* monoclinic O₂Zr, Cl_{O}-Sc_{Zr} associate, charge -1, spin 1/2, on the O site with 3 Zr at a mean 2.09 Å, about C1 symmetry, nucleus: Cl with 1 Sc at 2.40 Å, 2 Zr at 2.44 to 2.56 Å and 3 O at 2.69 to 2.74 Å, part of the defect, 2.44 Å from the atom with the most spin: r2SCAN on HSE06 geometries ³⁵Cl nuclear quadrupole coupling constant e²qQ/h 9.02 MHz, net spin within the atom's Voronoi cell 0.012 electrons